According to DFT-HSE06, Zn_{Ga} in tetragonal Ga₂InCa₅ [I4/mcm] (25% Zn substitution) has a density of states within about 0.4 eV of the Fermi level of 0.579 states/eV per atom.
At the DFT-PBEsol level, Ca_{Lu} in monoclinic BiLuSr₂O₆ [C2/m] (1 out of 4) shows a theoretical widest gap near the Fermi level of 2.014 eV and a theoretical gap between filled and empty levels of 0.000 eV.
At the DFT-PBEsol level, trigonal TiHf₃As₄ [P3m1] shows a theoretical band gap of 0.0 eV.
At the DFT-r2SCAN level, a (010)-oriented surface of monoclinic Pd₅Se [C2/m] (6.5-Å-thick slab) shows a mean distance to the nearest neighbour of 2.511 Å, a distance between the film's outermost nuclei of 4.501 Å and a shortest distance between two atoms of 2.447 Å.
At the rev-vdW-DF2 level, TaNb2WS2O6 [Cm] shows an energy of formation of -2.0 eV per atom.
According to SevenNet-0 (machine-learned potential), triclinic Sn₂Zn₂AsP₂Sb [P1] has a volume of 26 Å³ per atom.
According to rev-vdW-DF2, In2Sb2S3Te3 [Pm] has a density of states within about 0.2 eV of the Fermi level of 0.220 states/eV per atom.
According to DFT-HSE06, a (100)-oriented surface of orthorhombic Hg₂CdSSe₂ [Cmc2₁] (19.2-Å-thick slab) has a surface energy of 0.1 J/m².